DFT results

Within r²SCAN, B2 rhodium aluminide (space group No. 221) (-1.5% uniaxial strain along [111]) is found to have a basal-plane ρλ of 17.29 10⁻¹⁶ Ω m², a ρ0λ along c of 17.60 10⁻¹⁶ Ω m², an E_strain of 3.057 meV/atom and a tension-positive uniaxial stress of -5.005 GPa. NaI (sodium iodide) (space group No. 225) (at 0.5 GPa) was studied in GGA-PBEsol, where its compression modulus equals 20 GPa. When NaI (Fm-3m) at ambient pressure is measured, the bulk modulus is 15 GPa (shock wave). Within HSE06@PBE, AgNO₃ (silver(I) nitrate) (space group No. 167) (on the lattice of NaNO3) is found to have a theoretical bandgap of 3.2 eV. Within GGA-PBE, rutile stannic oxide (+3% biaxial strain in the (001) plane) is found to have a harmonic average of the effective mass of holes over crystal directions of 1.264 m0.